Calculated properties

Sr2CuS2O (Immm)
functional: MS-PBEl
remark: doubtful: it includes the strain energy of another functional's geometry
mixing energy relative to Sr2CuO3 and Sr2CuS3 in the Immm structure: 49.22 meV atom⁻¹